With r2SCAN+rVV10, we obtain for a (11-20) slab of MnNiF6 (R-3) (12.4 Å thick film) (remark: doubtful: it includes the strain energy of another functional's geometry) a surface energy per unit area of 1.29 J m-2.

With GGA-PBEsol, we obtain for a (0 1 0) slab of LaO2 (P-1) (12.7 Å thick film) a surface energy per unit area of 0.73 J m-2.

Calculations on a (11-20) slab of BaCoF6 (R-3m) (10.9 Å thick film) with MACE-MPA-0 (machine-learned potential) yield a surface energy per unit area of 0.19 J m-2.

With r2SCAN+rVV10, we obtain for the (11-20) surface of Ni3Ag3Sn2 (R-3m) (10.9 Å film) (remark: doubtful: it includes the strain energy of another functional's geometry) a surface energy per unit area of 1.32 J m-2.

Calculations on the (100) surface of Ir3Ni (I4/mmm) (9.4 Å film) with MACE-MPA-0 (machine-learned potential) yield a surface energy per unit area of 2.59 J m-2.

With HSE, we obtain for a (10-11) slab of Au2Ni3Sn2 (R-3m) (11.0 Å thick film) (remark: doubtful: it includes the strain energy of another functional's geometry) a surface energy per unit area of 1.35 J m-2.

With LDA, we obtain for a (11-20) slab of MgCd3S3Se (P3m1) (4.1 Å thick film) (remark: doubtful: it includes the strain energy of another functional's geometry) a surface energy per unit area of 0.45 J m-2.

Calculations on a (0 0 1) slab of VPd (P4/nmm) (11.9 Å thick film) with BEEF-vdW yield a surface energy per unit area of 1.45 J m-2.